Calculated properties

a C dangling bond (backed by three Si, a C adatom over a second-layer C) with added OH near the interface of SiO2 on the polar faces of 4H-SiC (depth 0.4 Å in a-SiO2 from interface 1, on Si-face 4H-SiC (0001)) was studied in HISS (remark: one site in one model; shallow levels aren't counted; a lower structure may be missing; the defect moves or rebonds away from this site; its depth differs with its charge), where its stable charge with the Fermi level at the VBM of 4H-SiC equals 2 e and its stable charge with the Fermi level at the CBM of 4H-SiC equals 0.00 e.